Crystal & System & Functional & Remark & Result \\
\hline
bare Ge(100), with buckled dimers (p(2×2)) & Si2H6 adsorbed, 1.28 nm² cell & r²SCAN+rVV10 & - & d(H_ads–Ge_surf), shortest 1.96 Å; maximum Si-H bond elongation upon adsorption 4 % \\
Si0.5Ge0.5(100)-(2×1), with one H on each dimer atom & tetrakis(ethylmethylamido)hafnium adsorbed, 1.22 nm² cell & r²SCAN+rVV10 & crowded by its periodic images; one random arrangement of the alloy & d(H_ads–Ge_surf), shortest 3.06 Å \\